Calculated properties

formula  space group  case  method  remark  result
amorphous SiO2 with 4.1 OH/nm²  -  band of the Si-O stretch of OH bonded to Si (mixed with the motion of the slab's own bonds; bend of OH bonded to Si; 5 modes per cell) at the reacting site before the step O-H* + HfCl4 → O-HfCl3* + HCl, cell area 1.5 nm²  rev-vdW-DF2  such values missed their lab check in r2SCAN+rVV10; one small patch, and a learned potential made the glass  harmonic vibrational frequency (intensity-weighted average) 942 1/cm
rhombohedral LaAlO3  R-3c  Mg on Al's site, net spin 2 μB at charge +1 and 1 μB at charge 0  HISS  from an extrapolated curve; such barriers missed their lab check, and real ones can be far lower  classical activation energy for electron capture at charge +1, from the CC diagram 2.26 eV; ΔEb for hole capture, q = 0 (classical, from potential energy curves along the configuration coordinate) 0.08 eV; non-radiative hole-capture barrier by Marcus theory, starting from charge state 0 0.11 eV
anatase TiO2 (I41/amd) with Hf on 6.25% of the Ti sites (1.8×10²¹ cm⁻³)  -  periodic array of neutral dopants, at the undoped r2SCAN lattice, no spin-orbit coupling  r2SCAN  not checked against measurements  number of free charge carriers in the host bands per impurity atom 0.00
monoclinic (P21/c) HfO2 with La on 12.5% and Si on 6.25% of cation sites and compensating vacancies on 3.12% of O sites  -  stress-free, Hf26La4Si2O62 SQS supercell, one configuration  LDA  not checked against measurements; a more distorted form of the stress-free monoclinic phase is lower  shortest pseudocubic lattice parameter 5.135 Å; intermediate-length cell edge in the pseudocubic setting 5.137 Å; longest cell edge in the pseudocubic setting 5.292 Å
atomic H adsorbed on Al-terminated RuAl(100) precovered with 1.9 dmbd per nm²  -  1.61 nm² cell, dmbd: 2,3-dimethylbutadiene  RPBE//rev-vdW-DF2  the same calculation in rev-vdW-DF2 missed its lab check on clean surfaces; the clean surface's cell may differ in width  change in E_ads with respect to the pristine surface (positive = less strongly bound) 0.04 eV
titanium trialuminide  I4/mmm  substitutional Re on the Ti site (Re_Ti)  PBEsol on r²SCAN geometries  not checked against measurements  dissolution energy of Re with elemental bulk Re and Ti as reference states 0.60 eV
short-circuited metal-insulator-metal stack (metal: Pt(111), insulator: wurtzite Al0.67Sc0.33N(0001))  -  8 cation planes, zigzag-chain ordering, coherently strained fcc Pt, abrupt single-domain, Ta-substituted first electrode plane at the top interface, P toward the top interface  PBEsol on r²SCAN+rVV10 geometries  the same calculation in HSE06 missed its lab check; an electrode reconstructed  electron Schottky barrier height with polarization pointing away from the interface 1.56 eV; electron barrier Φe at the interface with positive bound polarization charge 1.51 eV; hole barrier Φh at the interface with negative bound polarization charge 1.24 eV; hole Schottky barrier height with polarization pointing toward the interface 1.30 eV
O interstitial near the interface of a-Al2O3 and the (-201) face of β-phase Ga2O3  -  0.7 Å into the β-Ga2O3 from interface 1, bonded to 1 Al + 1 Ga + 1 O at charge +1, bonded to 3 Al at charge -2, Fermi level at the VBM of β-Ga2O3, against O2 molecules  r2SCAN  one site in one model; not checked against measurements  formation energy (q = +1) 1.38 eV; formation energy (q = 0) 1.87 eV
Si-Si bond of the silicon cluster model SiH3-SiH3 undergoing oxidation by HO2⁻ in aqueous solution  -  2 additional explicit waters, etchant concentration 1 mol L⁻¹, via a stepwise oxidation mechanism, not the lowest route located  r²SCAN-D4/SMD//B3LYP-D4  this method missed its lab check  ΔG‡ at 25 °C (maximum rise in G from the reactants or any prior minimum) 28.6 kJ/mol
4H-silicon carbide  P63mc  Be–Mg defect pair (Be_Si–Mg_Si), global-minimum configuration found for each charge state  HSE06  the spin is unsure; not checked against measurements  defect relaxation volume in charge state -2 at EF = E_VBM 5.7 Å^3; defect relaxation volume in charge state -2 at EF = E_CBM 5.0 Å^3; slope of defect formation energy vs. (001) biaxial tensile strain, charge state -2, Fermi level at VBM -14 meV/%; lowest slope of formation energy vs. tensile strain among defect orientations, uniaxial stress along [100], charge -2, Fermi level at the valence band maximum -76 meV/%; max ∂E_form/∂ε for [100] uniaxial stress, tension positive, maximum taken over orientations, charge state q = -2, εF = VBM 121 meV/%
sapphire (alumina)  -  La–O defect pair (La_Al–O_i), charge 0, C1 symmetry, local vibrational mode: the 2nd highest of 2, mainly a stretch of Al-O  RPBE at r²SCAN's lattice  its lab check passed, but had no case like this; may lie within the host's longitudinal optical band  harmonic vibrational frequency 893 1/cm
Hf0.5Zr0.5O2 (polar orthorhombic, No. 29) doped with La on 6.25% of cation sites and H on 3.12% of anion sites  -  stress-free, Hf15Zr15La2O62H2 SQS supercell, one configuration  HSE06  not checked against measurements  calculated energy gap (counting any defect levels) 5.57 eV
heavily Te-doped diamond (Fd-3m, doping concentration 2.8 × 10²¹ cm⁻³, 1.56% of C lattice sites)  -  ordered neutral dopants, r2SCAN lattice parameters of the pristine host, site symmetry 3m, spin-orbit coupling neglected  HSE06 on r²SCAN geometries  not checked against measurements; another form is close in energy, and other methods may prefer it; the conduction band edge is ill-defined  change in energy on doping of the lowest level arising from the conduction band edge splitting -1.271 eV; spectral weight of the lowest level of the split conduction band edge 23 %; change in energy on doping of the second-lowest level arising from the conduction band edge splitting -0.181 eV; unfolded spectral weight of the second-lowest component of the split conduction band minimum 46 %; 3rd-lowest CBM sublevel shift (doped minus undoped) 0.045 eV; spectral weight of the third-lowest CBM-derived level 22 %
a-InGaZnO (In:Ga:Zn = 1:4:1)  -  O atom (bonded to 2 In, 1 Ga and 1 Zn at 1.88 to 2.27 Å), defect-free, melt-quenched sample 7  r2SCAN  such values missed their lab check; a learned potential made the glass  ¹⁷O C_Q 2.43 MHz; ηQ 0.23
nickel monoaluminide  Pm-3m  relaxed [100] tensile loading at a fixed hydrostatic pressure of 8 GPa, with the pressurized crystal as the stress and strain reference  r2SCAN  past the first instability in r2SCAN  lowest normal-mode frequency of a small supercell at tensile strain ε = 37.5% (centre-of-mass translations omitted, negative for an unstable mode) 2.28 THz
monoclinic hafnium oxide  P21/c  Ta–Y defect pair (Ta_Hf–Y_Hf), charge -1, spin 1/2, about C1 symmetry, nucleus: O with 1 Ta at 2.03 Å and 2 Hf at 2.07 to 2.12 Å, 2.03 Å from the atom with the most spin  PBEsol on HSE06 geometries  -  isotropic hyperfine parameter a for ¹⁷O 3.76 MHz; A_dip(¹⁷O) (A∥ = A_iso + 2A_dip) -2.84 MHz; e²qQ/h for ¹⁷O -1.52 MHz; atomic spin population (Voronoi partitioning) 0.036 electrons